Computed values

| Compound | Case | Functional | Remark | Result |
|---|---|---|---|---|
| anatase (titanium(IV) oxide) | iron incorporated on the titanium sublattice, overall spin moment 4 μB when the defect charge is 0, 5 μB when it is -1 | HSE06 | such values missed their lab check | relaxation energy (charge 0, from the geometry of charge -1) 1.09 eV; Huang Rhys factor (charge 0, from the geometry of charge -1) 21; effective phonon energy (charge 0, along the 0/-1 configuration coordinate) 45 meV; relaxation energy (charge -1, from the geometry of charge 0) 1.22 eV; Huang Rhys factor (charge -1, from the geometry of charge 0) 27; effective phonon energy (charge -1, along the 0/-1 configuration coordinate) 39 meV |
| non-crystalline Ga-Zn oxide of metal composition Ga:Zn = 1:1 | Zn atom (bonded to 4 O at 1.93 to 2.00 Å), melt-quench model no. 8, without defects | r²SCAN | such values missed their lab check; a learned potential made the glass | quadrupole coupling C_Q of ⁶⁷Zn 16.7 MHz; field-gradient asymmetry η 0.81 |